Computed values

We ran PBE+D3 on trigonal ordered Ga₀.₅Al₀.₅Bi [P3m1, #156] (+2% biaxial strain in the (0001) plane) and found that its density of states N(E) averaged over approximately E_F ± 0.4 eV is 0.082 states/eV per atom.
We ran LDA on the (010) surface of SnSiO4 [Cmmm] (9.7 Å film) and found that its calculated lowest direct band-gap energy E_dir is 1.527 eV.
When the (010) surface of karrooite (magnesium dititanate) (9.8 Å thin film) is calculated with PBE, the IP is 7.6 eV.
When tetragonal La₃Si₂ [P4/mbm, #127] is calculated with PBE, the density of states N(E) averaged over approximately E_F ± 0.4 eV is 1.047 states/eV per atom.